Compound, Case, Theory, Remark, Computed mean energy of the second-lowest majority-spin V d level in the gap (above the valence band edge) [eV], Computed bottom of the second-lowest majority-spin V d level in the gap (above the valence band edge) [eV], Computed top of the second-lowest majority-spin V d level in the gap (above the valence band edge) [eV], Filling of the second-lowest majority-spin V d level in the gap [%], Share on V of the second-lowest majority-spin V d level in the gap [%]
P63mc 4H-SiC with 2.78% V occupancy of the Si sublattice (1.3×10²¹ cm⁻³), "neutral dopants periodically arranged on quasi-cubic sites (4 C neighbors, C_s symmetry), undoped lattice constants from r2SCAN, SOC omitted", HSE06 on r²SCAN geometries, "not checked against measurements; another form is close in energy, and other methods may prefer it", 2.90, 2.75, 3.03, 0.0, 73